Calculated properties

Task: estimate the HSE result for a Mg_i center in elemental silicon (charge +1, spin 1/2, about Td symmetry, nucleus: Si with 4 Si at 2.36 Å, 7.09 Å from the atom with the most spin, mean of 4 alike) (remark: probably depends on the cell's size; sensitive to the k-mesh; rough, as it's sensitive to the k-mesh; the isotropic part lacks core polarization).
Answer: isotropic ²⁹Si hyperfine coupling a -8.34 MHz and axial ²⁹Si hyperfine coupling b (A∥ = a + 2b) -0.07 MHz

Q: What does PBE0-D3(BJ)//ωB97X-D3(BJ) give for a ligand-transfer intermediate in the gas-phase reaction WH(O)2Cl + BH3 → WH2(O)2 + BH2Cl (singlet state, old and new bonds both present) (remark: not checked against measurements)?
A: The enthalpy at 298 K relative to the separated reactants is -87.3 kJ/mol.

Task: estimate the dielectric-dependent r²SCAN hybrid on r²SCAN geometries result for W substituting for Si at the C core of the Lomer edge dislocation in carborundum (space group F-43m, #216) (Burgers vector 1/2⟨110⟩, line along ⟨110⟩, glide plane (001), core structure: 5/7 ring, one defect per 12.3 Å of line) (remark: the same calculation in r2SCAN missed its lab check in Si; may be much too strong, as the cell's other dislocations add to the shear; the crystal between the cell's cores is strongly sheared).
Answer: binding energy to the dislocation (positive if they attract, charge +1) 1.15 eV

Q: What does GGA-PBEsol give for Mg,Ta-codoped polar orthorhombic Hf0.5Zr0.5O2 (Pca2₁) with 3.12% Mg and 6.25% Ta on the cation sites (stress-free, Zr15Hf14Ta2MgO64 SQS supercell, one configuration)?
A: The mean static permittivity (at fixed strain) is 24.7, the static permittivity along the long axis a (at fixed strain) is 21.6, the static permittivity along b (at fixed strain) is 27.3 and the static permittivity along the polar axis c (at fixed strain) is 25.1.

Q: What does DD-PBE0 on HSE06 geometries give for Mg on Hf's site next to a vacancy of O in HfO2 (space group Pca21) (charge +1, spin 1/2, on the O site with 3 Hf at a mean 2.10 Å, about C1 symmetry, nucleus: O with 1 Mg at 2.06 Å and 3 Hf at 2.10 to 2.21 Å, 2.86 Å from the atom with the most spin) (remark: this charge is never the stable one; the electron may be partly the host's own)?
A: The isotropic ¹⁷O hyperfine coupling a is -3.33 MHz, the axial ¹⁷O hyperfine coupling b (A∥ = a + 2b) is -3.77 MHz and the net spin on the atom (in its Voronoi cell) is 0.020 electrons.

Task: estimate the HSE06 on r²SCAN geometries result for a Zn atom (bonded to 4 O; 3.20 Å from the defect) at interstitial H (charge -1; as H on metal; nearest metals Zn at 1.8 Å, Zn at 1.8 Å, Zn at 2.5 Å, Zn at 2.7 Å and In at 3.0 Å) in amorphous 1:1:2 indium-gallium-zinc oxide (remark: such values missed their lab check; a learned potential made the glass; usually not the lowest form at this charge).
Answer: quadrupole coupling C_Q of ⁶⁷Zn 42.5 MHz

Q: What does PBEsol on HSE06 geometries give for an Au_In center in c-diindium trioxide (charge +1, spin 1/2, on the In site with 6 O at a mean 2.18 Å, about Ci symmetry, nucleus: In with 6 O at 2.12 to 2.28 Å, 3.38 Å from the atom with the most spin, mean of 2 alike) (remark: this charge is never the stable one)?
A: The quadrupole coupling eQVzz/h of ¹¹⁵In is 172 MHz and the net spin on the atom (in its Voronoi cell) is -0.001 electrons.

Task: estimate the ωB97M-V/C-PCM//B3LYP-D4 result for aqueous-phase scission of the silicon–oxygen bond in SiF3-OSiH3 (a molecular model for SiO2) by HF (explicit solvation by 2 further H2O, 1 mol dm⁻³ etchant, by an associative mechanism) (remark: this method missed its lab check).
Answer: Gibbs energy barrier at 25 °C (largest rise from the reactants or any minimum reached first) 59.1 kJ/mol and log10 of the Eyring rate per bond in s⁻¹ (25 °C, 1 mol/L of etchant) 2.4

Task: estimate the ωB97M-V/SMD//B3LYP-D4 with no outer waters result for aqueous [Ti(HPO4)2(OH)2(H2O)]²⁻ (distorted octahedral, singlet, ligand bound by 3 phosphoryl O, protonated at phosphoryl O ×2; ligand, in any protonation state: phosphate).
Answer: HOMO energy -9.959 eV, LUMO energy (may be a diffuse state) 0.607 eV, continuum solvation energy -792.1 kJ/mol and dipole moment (about the center of mass) 9.70 D

Q: What does LAK on r²SCAN geometries give for a Ga atom (bonded to 6 O; 3.74 Å from the defect) at an O vacancy holding one H (charge -1; as H on metal; the missing O was bonded to 1 In and 2 Ga; nearest metals Ga at 1.6 Å, Ga at 2.0 Å, In at 2.2 Å, Ga at 3.3 Å and Ga at 3.3 Å) in amorphous In-Ga oxide (In:Ga = 1:5) (remark: such values missed their lab check; a learned potential made the glass; metals trap two of the electrons, and in HSE06 such forms are almost never as stable as charge +1)?
A: The quadrupole coupling C_Q of ⁷¹Ga is 8.0 MHz.

Task: estimate the binary-encounter-Bethe (BEB) theory on G0W0 levels//ωB97X-D3(BJ) result for gaseous RuClBr2 (name: dibromochlororuthenium) (remark: not checked against measurements).
Answer: peak total electron-impact ionization cross section 17.2 Å² and electron energy at the peak of the ionization cross section 66 eV

Task: estimate the r²SCAN+rVV10//rev-vdW-DF2 result for the reaction SiH3N(CH3)2* → SiH2N(CH3)2* + H* on Si-terminated TaSi2(10-12) precovered with 15.7 F per nm² (1.53 nm² cell) (remark: the same calculation in rev-vdW-DF2 missed its lab check on clean surfaces' barriers; the layer has a lower arrangement that the search missed; the barrier may be too high, as the path starts above the reactants' lowest state; the surface itself rearranges; counts from the reactant's rearranged layer; the top may be too high, as its layer is in a higher form than the reactant's; the search may have missed a lower arrangement of the layer; may include a further rebuilding of the surface; it binds differently on the clean surface).
Answer: energy of the transition state less that on the clean surface, both relative to the gas 1.79 eV